First-principles data

r2SCAN on r2SCAN+rVV10 geometries run on hydroxylated monoclinic HfO2(-111), with 2.3 terminal OH and 2.3 bridging OH per nm², surface O atom (bonded to Mo of the adsorbate; accepting an H bond from O; 0.8 Å above the adsorbate-free surface's top heavy atom) beside the adsorbed product of the step O-H* + MoCl5 → O-MoCl4* + HCl, coverage 0.76 per nm² (remark: the product may have lower forms) finished: ground-state q_Bader(O) = -0.81 e, Q_Bader of O (final state, incl. core-hole charge) = -0.56 e